Computed values

compound, case, functional, remark, ⁷⁵As principal hyperfine coupling constant of smallest magnitude [MHz], ⁷⁵As hyperfine principal component A2 (ordered by magnitude) [MHz], ⁷⁵As hyperfine principal component Azz (largest in magnitude) [MHz]
GaAs, "Zr atom occupying a Ga lattice site, charge 0, spin 1/2, about D2 symmetry, nucleus: As with 3 Ga at 2.44 to 2.45 Å and 1 Zr at 2.61 Å, 2.61 Å from the atom with the most spin, mean of 4 alike", HSE06 hybrid DFT, the isotropic part lacks core polarization; in a test radical the isotropic part was over 25% off the all-electron value, -39.8, -44.5, -49.8